DFT results

- Au4BC (P4/mmm): HISS volume 14.8 Å³ per atom
- WIn2O6 (P-31m): SevenNet-0+D3(BJ) (machine-learned potential) bulk modulus 193 GPa
- AlGa2Hf (I4/mmm): HSE06 calculated band gap 0.00 eV
- KRb3SeTe (R3m): mBEEF (remark: doubtful) hole mass (harmonic mean over directions) 3.130 m_e
- CdCaK2P2 (P-4m2): r²SCAN calculated band gap 1.39 eV
- Ag2Au (I4/mmm), +2% biaxial strain in the (001) plane: LDA density of states within about 0.2 eV of the Fermi level 0.277 states/eV per atom, mean Fermi velocity 11.81 10⁵ m/s
- GaIn2K3O6 (C2/m): LDA (remark: doubtful: it includes the strain energy of another functional's geometry) energy of formation -1.97 eV per atom
- AlGa2B2Sb5 (R3m): rVV10 volume 25.7 Å³ per atom